Computed values

| compound | case | method | remark | distortion energy of the surface on adsorption [eV] | adsorbate deformation energy [eV] | interaction energy of the deformed adsorbate and surface [eV] | E<sub>ads</sub>,nl (nonlocal dispersion part of the adsorption energy) [eV] | change in vibrational zero-point energy (ZPE) due to adsorption [eV] | maximum adsorbate vibrational wavenumber (harmonic approximation) [1/cm] |
|---|---|---|---|---|---|---|---|---|---|
| NF<sub>3</sub> on unpassivated, bare Co(0001) | coverage 1.19 per nm², intact | r2SCAN+rVV10 | at best metastable, as a reacted form is lower in r2SCAN+rVV10 | 0.12 | 0.02 | -0.55 | -0.24 | 0.00 | 778 |